Computed values

We ran PBEsol on r²SCAN geometries on Ge diffusing by the vacancy mechanism in HfC (No. 225) (on Hf's site, paired with a vacancy of Hf, rich limits set by the pure elements or spontaneous vacancies, ignoring other compounds) (remark: the same calculation in r2SCAN missed its lab check; diffusion in real samples may be far faster) and found that its activation energy for diffusion including vacancy formation in the hafnium-rich limit is 11.24 eV and its activation energy for diffusion including vacancy formation in the carbon-rich limit is 10.02 eV.
When S at the O position (SO) in MgO (charge +1, spin 1/2, about D2h symmetry, nucleus: Mg with 6 O at 2.10 to 2.11 Å, 3.63 Å from the atom with the most spin, mean of 4 alike) is calculated with PBEsol on HSE06 geometries, the e²qQ/h for ²⁵Mg is -0.26 MHz and the ∫(ρ↑ − ρ↓) dV over the atom's Voronoi cell is -0.001 electrons.
We ran r²SCAN ΔSCF on r²SCAN+rVV10 geometries on a Ti atom (in I3Ti; bonded to 3 I, and to 4 Si and 3 Co of the surface) of reacted TiI4 (split into I3Ti (on Co and Si) and I (on Co and Si)) on clean CoSi$_2$(111) surface with Si–Co–Si trilayer termination (coverage 0.91 per nm²) (remark: not checked against measurements; other products may be lower; less sure for a transition metal in a compound) and found that its core-level Ti 2p3/2 binding-energy shift (relative to Ti bonded to 4 I in gaseous titanium tetraiodide, after adding the adsorbate-free surface's work function) is -3.55 eV, its initial-state part of the Ti 2p3/2 shift (relative to Ti bonded to 4 I in gaseous titanium tetraiodide, after adding the adsorbate-free surface's work function) is -0.98 eV and its final-state (screening) part of the Ti 2p3/2 shift (relative to Ti bonded to 4 I in gaseous titanium tetraiodide, after adding the adsorbate-free surface's work function) is -2.57 eV.
When Zn6/Co(0001) (unreacted with the surface) is calculated with r²SCAN+rVV10 (remark: this method missed its lab check; a larger cell may hold a lower, longer shape), the energy of the heaped or upright form relative to the flat-lying form is 0.20 eV.
We ran HSE06 on r²SCAN geometries on a Ga atom (bonded to 4 O; to 5 O without the defect; 3.29 Å from the defect) at an O vacancy (charge 0; the missing O was bonded to 2 In, 1 Ga and 1 Zn; nearest metals In at 1.8 Å, Zn at 1.9 Å, In at 2.3 Å, Zn at 3.2 Å and Ga at 3.2 Å) in amorphous In-Ga-Zn oxide (In:Ga:Zn = 1:3:2) (remark: such values missed their lab check; a learned potential made the glass; includes a lasting rearrangement of the glass) and found that its ⁷¹Ga quadrupole coupling C_Q (eQV_zz/h) is 14.0 MHz.
We ran r²SCAN+rVV10 with HSE06 band edges on Au at the Ge position (AuGe) in orthorhombic GeSe (remark: a charge may not be stable; a further charge may be stable; this method missed its lab check) and found that its lowest stable charge state is -3 e.
When a Cl atom (bonded to Al, and to Ge of the surface) of intact adsorbed AlCl3 on p(2×2) asymmetric-dimer reconstruction of clean Ge(100) (coverage 0.78 per nm²) is calculated with r²SCAN on r²SCAN+rVV10 geometries, the ground-state Bader charge of Cl is -0.71 e, the Bader atomic charge q(Cl) in the core-hole final state, hole charge counted is -0.04 e and the increase in the adsorbate's Bader electron population with the core hole (an overestimate of the charge transfer) is 0.31.
When Zn$_{i}$ migration in Si$_2$N$_2$O (No. 36) (path: the lowest for long-range travel along one line, charge +2) is calculated with GGA-PBEsol (remark: not checked against measurements), the lowest principal value of the elastic dipole difference, saddle point minus orientation-averaged ground state (positive = expansive) is 5.0 eV, the intermediate principal component of the activation elastic dipole, saddle point minus orientation-averaged ground state (positive if it expands the crystal) is 8.6 eV and the largest eigenvalue of ΔP$_{ij}$ = P$_{ij}$(saddle) − ⟨P$_{ij}$(ground state)⟩ averaged over orientations (positive for lattice expansion) is 15.0 eV.
When an O atom (bonded to 3 Ga; 3.33 Å from the defect) at an O vacancy (charge +2; the missing O was bonded to 2 Ga and 1 Zn; nearest metals Ga at 1.9 Å, Ga at 2.1 Å, Zn at 2.5 Å, Ga at 3.4 Å and Ga at 3.5 Å) in amorphous Ga-Zn-O with Ga:Zn = 2:1 is calculated with LAK on r²SCAN geometries (remark: such values missed their lab check; a learned potential made the glass), the oxygen-17 quadrupolar coupling C_Q is 4.36 MHz.
We ran rev-vdW-DF2 on an ordered monolayer of the amine C10H6F17N (R-NH2 → RNH2*, R = 1H,1H,2H,2H-perfluorodecyl) on bare (110)-oriented copper surface (2.79 molecules per nm², 1 per cell) (remark: this kind of calculation missed its lab check) and found that its height of the monolayer's topmost atom above that of the uncoated surface, excluding hydrogen atoms is 11.5 Å.
We ran HSE on interstitial Ag (Ag$_{i}$) in wurtzite CdSe (No. 186) and found that its shortest Ag–Se bond length, q = +1 is 2.77 Å.
We ran r²SCAN with semicore states on an In atom (bonded to 5 O at 2.12 to 2.26 Å) in amorphous In-Ga-O with In:Ga = 1:1 (defect-free, quenched sample 5) (remark: such values missed their lab check, which had only other elements; a learned potential made the glass; the sign means little, as η is near 1) and found that its ¹¹⁵In quadrupolar coupling constant C_Q is 272 MHz.